DFT results

Formula, Case, Functional, Remark, Result
"Si(100)-2×1:Cl, with a single Cl on every dimer atom", "reaction Cl* + SiH4 → H* + SiH3Cl, supercell area of 1.18 nm²", rev-vdW-DF2//r²SCAN+rVV10, r2SCAN+rVV10 missed its lab check on barriers, energy barrier with respect to the adsorbed state 1.50 eV; transition-state energy relative to the separated reactants 1.37 eV
amorphous SiO2 with 4.1 OH groups per square nanometer, "reaction O-H* + O-AlMe(OiPr)* → (O)2Al(OiPr)* + CH4 (later ligand exchange; following O-H* + AlMe2(OiPr) → O-AlMe(OiPr)* + CH4; the grafted Al is bonded to one O and one OH of the surface), surface supercell of 1.45 nm²", HSE06-D3(BJ)//r²SCAN+rVV10, r2SCAN+rVV10 missed its lab check on barriers; a higher saddle may lie on the way; one patch of a glass that a learned potential made, reaction barrier 0.97 eV